r2SCAN+rVV10 with HSE06 band edges gives W-site Mo (Mo_W) in WO(P2O7) (No. 12) (in the growth limit that most favours this defect) (remark: further charges may be stable) a formation energy with Fermi level in mid gap of 0.05 eV.
r2SCAN predicts that Tl2InPu3O12 (No. 5) has a net spin moment (with spin-orbit coupling) of 2.79 μB per formula unit.
r2SCAN+rVV10 gives a random alloy of Ge0.938Pd0.062S (Pnma) (remark: The cell didn't keep the structure that is given, since its layers have bonded to each other (one Pd-S contact between them has closed from 3.23 to 2.46 Å), so its values are those of a distorted form) a mixing energy of 21.7 meV/atom, an interaction parameter of 0.741 eV per shared site, a density of 4.28 g/cm³ and a volume above Vegard's law of 0.0 %.
r2SCAN gives SbB3O6 (No. 5) (for T = 600 K) a frequency below which heat is carried in 100 nm grains (50%) of 86 cm-1.
r2SCAN+rVV10 and r2SCAN gives K2P2S6 (No. 71) a hole polaron mass of 2.7 m_e.
r2SCAN+SOC predicts that PbMnIrO6 (No. 163) has a magnetic anisotropy constant of 21.5 MJ/m³ and a magnetic anisotropy energy of 7.9 meV per magnetic atom.
r2SCAN+SOC gives La2Mn3RhP4 (P-4m2) a magnetic anisotropy constant of -1.22 MJ/m³ and a magnetic anisotropy energy of -0.46 meV per magnetic atom.
r2SCAN+SOC predicts that In2SiTe6 (C2/c) (remark: The undoped crystal's own electrons and holes change the coefficient by 10 μV/K or more up to 10¹⁹ per cm³ at 900 K, and the second set's often at heavier doping and lower temperature too. Those values, of which some even have their sign reversed, hang on the gap, and on giving electrons and holes the same relaxation time. r2SCAN usually makes a gap too narrow. HSE06 gives these bands a gap of 1.22 eV) has a undoped Seebeck coefficient (second, 600 K) of 39 μV/K.
r2SCAN+SOC gives Pd4PtAu (P4/mmm) an orbital moments (spins along c, Pt) of 0.124 μB, an orbital moments (spins along [110], Pt) of 0.188 μB and an orbital moments (spins along [110], Au) of 0.006 μB.
HSE06 gives a Ga vacancy defect (Vac_Ga) in BaGaSnH (No. 156) a transition level above valence band (-2/-3) of 0.60 eV and a transition level below conduction band (-2/-3) of 0.22 eV.
HSE06+SOC predicts that hole transport in LuYO2(O2) (No. 8) has a Seebeck coefficient at 600 K (doping 1e+18 per cm³) of 780 μV/K, a Seebeck coefficient at 600 K (doping 1e+19 per cm³) of 582 μV/K, a Seebeck coefficient at 600 K (doping 1e+20 per cm³) of 386 μV/K and a Seebeck coefficient at 600 K (doping 1e+21 per cm³) of 206 μV/K.
r2SCAN predicts that 189Os Mössbauer spectroscopy of NaOsO2F2 (No. 14) has an isomer shift against a source of ¹⁸⁹Ir (Os) of 0.16 mm/s, a quadrupole coupling (Os) of -15.66 mm/s, a field gradient Vzz (Os) of -22.0 ×10²¹ V/m² and a field gradient's asymmetry (Os) of 0.27.
r2SCAN+SOC predicts that Mn3ZnGa2 (P4/mmm) has a magnetic anisotropy constant of -0.25 MJ/m³ and a magnetic anisotropy energy of -0.044 meV per magnetic atom.
G0W0@HSE06 gives CsCuS6 (P-1) (on the r2SCAN+rVV10 structure) a theoretical least direct gap of 2.70 eV. Experimentally, CsCuS6 (P-1) has a band gap of 2.2 eV.
r2SCAN+U gives Fe3(AsO4)2(O2)4 (P-1) an elastic constant (C44) of 30.0 GPa, an elastic constant (C55) of 36.7 GPa, an elastic constant (C66) of 26.7 GPa, an elastic constant (C14) of 4.7 GPa, an elastic constant (C15) of 19.2 GPa and an elastic constant (C16) of 8.3 GPa.
r2SCAN+SOC gives K3LiNiO4 (C2/c) a magnetic anisotropy constant of 0.59 MJ/m³ and a magnetic anisotropy energy of 0.50 meV per magnetic atom.
r2SCAN gives 193Ir Mössbauer spectroscopy of TaCoRuIr (No. 47) a quadrupole splitting (Ir) of 1.72 mm/s, a field gradient Vzz (Ir) of 10.9 ×10²¹ V/m² and a field gradient's asymmetry (Ir) of 0.40.
r2SCAN with HSE06 band edges predicts that Mg-site vanadium in Mg6CdZnO8 (No. 123) (1b position, fractional coordinates 0, 0, 0.5, optimal growth conditions for forming the defect) has a formation energy with Fermi level in mid gap of 1.01 eV.
r2SCAN gives Pd2PtZn5 (I4/mmm) a field gradient Vzz (Pt) of -6.02 ×10²¹ V/m² and a field gradient's asymmetry (Pt) of 0.00.
r2SCAN predicts that 197Au Mössbauer spectroscopy of Hf2ZrRhAu2Al3 (No. 38) has a quadrupole splitting (Au) of -1.38 mm/s, a field gradient Vzz (Au) of -12.9 ×10²¹ V/m² and a field gradient's asymmetry (Au) of 0.21.
r2SCAN gives Pd2Pt8In (No. 12) a field gradient's asymmetry (Pd) of 0.07.
r2SCAN predicts that RuAuZn (No. 129) has a field gradient Vzz (Ru) of -0.55 ×10²¹ V/m², a quadrupole coupling size (Ru) of 6.08 MHz, a highest NQR line (Ru) of 1.82 MHz, a field gradient Vzz (Au) of 8.72 ×10²¹ V/m² and a field gradient's asymmetry (Au) of 0.00.
r2SCAN+rVV10 shifted to the HSE06 gap gives RbVOBr4 (No. 5) a direct absorption at 589 nm of 4.6 per μm.
r2SCAN+SOC gives CoNiZnGa (No. 216) a magnetic anisotropy constant of 0.26 MJ/m³ and a magnetic anisotropy energy of 0.078 meV per magnetic atom.